Formula	Symmetry	Case	Method	Remark	Result
Ba$_2$BiCa$_2$SSb	I4mm, #107	-	vdW-DF	-	computed E$_g$ (direct) 0.941 eV
Au$_2$V	Cmcm, #63	(010) biaxial strain, ε = +1.2%	HSE06 hybrid DFT	doubtful: the result may have an error that comes from the set-up or the analysis	highest spin moment of any atom 2.523 μ_B
Cl$_2$CuO$_2$Sr$_2$	I4/mmm, #139	-	r²SCAN+rVV10	-	E$_{form}$ -2.45 eV/atom
CaLi$_2$Pb$_2$Y	P$\bar{3}$m1, #164	-	DFT (PBEsol)	-	E$_{form}$ -0.54 eV/atom
AlCuOTe	P4/nmm, #129	-	DFT (PBEsol)	without LO-TO splitting	highest-frequency Γ mode without LO–TO splitting 599 cm⁻¹
Ba$_3$O$_{14}$Sr$_2$V$_5$	P1, #1	-	PBE+U	-	net spin moment 0.29 μB/atom
ZrCrSb	Pnma	+1.6% uniaxial strain along [010]	TM	-	net spin moment 0.00 μB/atom
Co$_6$Pd$_2$SbSn$_3$	Pmm2, #25	-	DFT-LDA	-	density of states N(E) averaged over approximately E$_F$ ± 0.4 eV 1.334 states/eV per atom; near-E$_F$ spin polarization -43.52 %; highest spin moment of any atom 0.798 μ_B
C$_{14}$H$_{10}$N$_4$O$_4$	P$\bar{1}$, #2	uniaxially strained by -2.4% along [100]	r²SCAN+D3(BJ)	-	largest C–ligand distance in the first coordination shell 1.424 Å
alpha-O$_4$Sr$_2$V	-	(001) biaxial strain, ε = -0.75%	mBEEF	-	net spin moment 0.14 μB/atom
Rh4NiCu5	P3m1	+0.5% biaxial strain in the (0001) plane	DFT (PBEsol)	-	computed E$_g$ 0.00 eV
In$_3$Ru	P4$_2$/mnm, #136	uniaxially strained by +1% along [100]	DFT (PBEsol)	-	atomic volume 22.1 Å^3/atom
FeGe$_3$Ir$_4$Sr$_2$	P$\bar{4}$m2, #115	-	PBEsol+DMFT	-	max. long-lived d moment (PM state) 2.494 μ_B; maximum short-time (τ = 0) d-shell moment 2.732 μ_B
CoNi$_7$	Fm$\bar{3}$m, #225	-	DFT (PBEsol)	-	R(589 nm) 69.09 %; optical constant n at 589 nm 2.427; optical constant n at 193 nm 1.013; imaginary part of the refractive index at 193 nm 2.136
Ag$_2$La$_4$Ru	C2/m, #12	6 GPa	HSE06 hybrid DFT	-	density of states N(E) averaged over approximately E$_F$ ± 0.2 eV 0.538 states/eV per atom
S$_8$TiVZr$_2$	P$\bar{3}$m1, #164	-	r²SCAN+D3(BJ)	-	net spin moment 0.08 μB/atom
Ba$_3$Ge$_2$Si$_2$	Immm, #71	-	r2SCAN meta-GGA	-	atomic volume 29.3 Å^3/atom
AcFeIO$_6$	P312, #149	-	r2SCAN meta-GGA	-	net spin moment 0.45 μB/atom
BiS$_3$Sc	R3c, #161	(0001) biaxial strain, ε = -1%	PET-OMAD-S (machine-learned potential)	-	strain-induced change in total energy 1.421 meV/atom; direction-averaged in-plane stress σ$_{ip}$ (positive for tension) -0.970 GPa
Fe$_6$PdPt	Fm$\bar{3}$m, #225	uniaxially strained by +1% along [001]	PBEsol+DMFT	-	max. long-lived d moment (PM state) 2.064 μ_B; maximum short-time (τ = 0) d-shell moment 2.525 μ_B
GeS$_{10}$Sb$_6$	R$\bar{3}$m, #166	(0001) biaxial strain, ε = -1.5%	rev-vdW-DF2	-	atomic volume 23.4 Å^3/atom
ordered CaZn$_2$Al$_{0.5}$Ga$_{1.5}$	C222, #21	-	r2SCAN meta-GGA	-	softest optical mode frequency at q = 0 (negative if unstable) 71.90 cm⁻¹
Ag$_2$CoSiTe$_4$	I$\bar{4}$2m, #121	(001) biaxial strain, ε = +2.4%	PBEsol+DMFT	-	max. long-lived d moment (PM state) 1.923 μ_B; maximum short-time (τ = 0) d-shell moment 2.018 μ_B
NiAs-type MgTe	-	under uniaxial strain of +2% in the [11$\bar{2}$0] direction, other dimensions fixed	HSE06 hybrid DFT	-	⟨d$_{NN}$⟩ 2.965 Å; d$_{min}$(Te–first shell) 2.965 Å; largest Te–ligand distance in the first coordination shell 2.993 Å